Simulation summary

[transition-state theory on rev-vdW-DF2//r²SCAN+rVV10] bare GaAs (001) face with the α variant of the centered 4×4 reconstruction, reaction Sb(CH3)3(g) → Sb(CH3)2* + CH3* (dissociative adsorption; Sb(CH3)2 goes to the Ga atom and CH3 to the As atom) at the two atoms of one dimer (bare Ga and bare As), dimer in the middle position of its block, in-plane cell area 1.28 nm² (remark: r2SCAN+rVV10 missed its lab check on barriers; a lower path may exist): log10 of the rate of crossing the barrier in s⁻¹ (from the gas at 1 Torr, per free site, 400 °C) = -5.6, log10 of the rate of crossing the barrier in s⁻¹ (from the gas at 1 Torr, per free site, 550 °C) = -3.8, log10 of the rate of crossing the barrier in s⁻¹ (from the gas at 1 Torr, per free site, 700 °C) = -2.6, log10 of the rate constant of crossing the barrier in s⁻¹ (from the adsorbed state, 400 °C) = -0.2, log10 of the rate constant of crossing the barrier in s⁻¹ (from the adsorbed state, 550 °C) = 2.7, log10 of the rate constant of crossing the barrier in s⁻¹ (from the adsorbed state, 700 °C) = 4.7